r2SCAN+rVV10 predicts that the band of the Si-O stretch of O bonded to Hf and Si (mixed with the antisymmetric Hf-O stretch of O bonded to Hf and Si; the lower in wavenumber of 2 such; one mode per cell) at the reacting site after the step Hf-O-H* + SiMe3(NMe2) → Hf-O-SiMe3* + HNMe2 (earlier: HfCl4 binds at O-H and loses Cl as HCl, then H2O replaces the grafted group's Cl with OH, releasing HCl (three times)) on alpha-cristobalite SiO₂ (101) surface carrying 4.9 × 10¹⁴ single silanols/cm² (1.6 nm² cell) (remark: not checked against measurements; the product may have lower forms) has an infrared intensity (per cell, field normal to the surface) of 110 km/mol.